## Ca1 Mo1 O4 (space group I41/amd), (101) slab
r²SCAN results
γ_surf: 0.54 J/m²